Calculated properties

As measured, MnAl (Pm-3m) has a = 2.98 Å (CsCl type). As measured, MnAl (τ (L1_0), P4/mmm) has a density of 5.2 g/cm³. Within r²SCAN, MnAl [Pm$\bar{3}$m] is found to have a unit-cell parameter a of 3.027 Å, a density of 4.906 g/cc, a mean NN distance of 2.621 Å and a min. internuclear distance of 2.621 Å.

Within MACE-MPA-0 (machine-learned potential), neutral Mg on the Pt site (MgPt) (next to 2 Mg and 10 Pt) in MgPt$_{3}$ [Cmmm] (in the platinum-rich limit, using a cell of 32 atoms) is found to have an E$_{form}$ of 0.98 eV.

A neutral Ru-on-Ni antisite (12-fold site) in La6RuNi4Al3Sn [P-6m2] (30-atom cell, from the pure elements) was studied in rSCAN (remark: doubtful: it includes the strain energy of another functional's geometry), where its E$_{form}$ equals 0.37 eV.

Within PET-OMAD-S (machine-learned potential), the (100) face of KSnBr$_{3}$ [Cmcm] (d$_{slab}$ = 4.3 Å) is found to have a specific surface energy of 0.12 J/m².

Ga$_{4}$Se$_{3}$S [Cm] was studied in BLYP+D3(BJ) (remark: doubtful: it includes the strain energy of another functional's geometry), where its ΔH$_{f}$ equals -0.65 eV atom⁻¹.

Within RS-DDH, Sc$_{4}$InAl$_{2}$N$_{7}$ [Cm] is found to have a calculated widest band gap in the vicinity of the Fermi level of 1.958 eV and a calculated energy gap between occupied and unoccupied states of 1.958 eV.

The (100) face of orthorhombic EuCrO$_{3}$ (d$_{slab}$ = 8.1 Å) was studied in PBEsol (remark: not the ground state), where its magnetization M equals 1.80 μB/atom.

Within r²SCAN, NaRhSe$_{2}$ [R3m] is found to have a ΔH$_{f}$ of -0.83 eV atom⁻¹.

TiPSe [Immm] was studied in HSE06, where its calculated bandgap equals 0.00 eV.

Within HSE06, the (100) face of Co$_{3}$Ni [I4/mmm] (d$_{slab}$ = 5.2 Å) is found to have a magnetization M of 1.71 μB/atom.

Within LDA, the (11-20) surface of Mg2SeTe [R3m] (19.7 Å film) is found to have an IP of 5.84 eV.

The (010) face of GaAlN$_{2}$ [Cm] (d$_{slab}$ = 6.3 Å) was studied in SevenNet-l3i5 (machine-learned potential), where its specific surface energy equals 1.89 J/m².